loss of H⁺ from [Mg(C2H3O2)(H2O)5]⁺ to give [Mg(C2H3O2)(OH)(H2O)4] in water, ligand, in any protonation state: acetate by LC-ωPBE-D3(BJ)/SMD//B3LYP-D4 with no outer waters and a literature proton hydration energy (remark: the same calculation in ωB97M-V/SMD missed its lab check; the method's mean absolute error on like measurements is 4.1 log units) => dissociation constant (pKa, 25 °C) 16.0
aqueous equilibrium [Zn(C10H12N2O8)]²⁻ + H2O ⇌ [Zn(C10H12N2O8)(OH)]³⁻ + H⁺, ligand, in any protonation state: ethylenediaminetetraacetate by ωB97M-V/C-PCM//B3LYP-D4 with no outer waters and a literature proton hydration energy (remark: the same calculation in ωB97M-V/SMD missed its lab check) => dissociation constant (pKa, 25 °C) 22.8